[RPBE//r²SCAN+rVV10] H adsorbed on clean Si(111)-2×2 (adatom and rest-atom structure), 1.3 atoms/nm², removal of one surface atom as SiH(g), 1.53 nm^2 surface supercell (remark: not checked against measurements; an upper bound): removal energy of the most easily removed site found, with surface species providing any ligands = 5.55 eV
[RPBE//r²SCAN+rVV10] copper (100) surface, bare before adsorption, with 1.0 × 10¹⁴ O atoms/cm² adsorbed, removal of one surface atom as CuO(g), 1.01 nm^2 surface supercell (remark: not checked against measurements; an upper bound): removal energy of the most easily removed site found, with surface species providing any ligands = 4.68 eV
[rev-vdW-DF2//r²SCAN+rVV10] aluminum (111) surface, bare before adsorption, with 4.8 × 10¹⁴ I atoms/cm² adsorbed, removal of one surface atom as AlI(g), 0.83 nm^2 surface supercell (remark: not checked against measurements; an upper bound): removal energy of the most easily removed site found, with surface species providing any ligands = 2.15 eV
[HSE06//r²SCAN+rVV10] InGaZnO4 (amorphous, OH-terminated, rearranged) with Cl substituted for OH at an areal density of 6.9 nm⁻², removal of one surface atom as InCl3(g), 1.16 nm^2 surface supercell (remark: not checked against measurements; a rebuilt layer, which a real surface needn't reach; an upper bound; one patch of a glass that a learned potential made): removal energy of the most easily removed site found, with surface species providing any ligands = 2.60 eV
[HSE06//r²SCAN+rVV10] hydroxylated monoclinic HfO2(001) with 7.6 μ-OH per nm², after adsorbing 1.9 HF/nm², removal of one surface atom as H2O(g), 1.05 nm^2 surface supercell (remark: not checked against measurements; an upper bound): removal energy of the most easily removed site found, with surface species providing any ligands = 1.10 eV
[RPBE//r²SCAN+rVV10] initially bare Si0.5Ge0.5(100), with buckled dimers (p(2×2)), after adsorbing 4.9 HCl per nm², removal of one surface atom as GeH(g), 1.23 nm^2 surface supercell (remark: not checked against measurements; a rebuilt layer, which a real surface needn't reach; an upper bound; one random arrangement of the alloy): removal energy of the most easily removed site found, with surface species providing any ligands = 4.19 eV
[HSE06//r²SCAN+rVV10] reconstructed, initially bare β-Ga2O3(010) surface with 15.3 HF/nm² adsorbed, removal of one surface atom as GaF3(g), 1.37 nm^2 surface supercell (remark: not checked against measurements; a rebuilt layer, which a real surface needn't reach; an upper bound): removal energy of the most easily removed site found, with surface species providing any ligands = 2.02 eV
[HSE06//r²SCAN+rVV10] previously bare (111) facet of bixbyite-phase In2O3 on which O atoms at an areal density of 5.1 nm⁻² have each been replaced with 2 Cl, removal of one surface atom as InCl3(g), 1.78 nm^2 surface supercell (remark: not checked against measurements; a rebuilt layer, which a real surface needn't reach; an upper bound): removal energy of the most easily removed site found, with surface species providing any ligands = 0.33 eV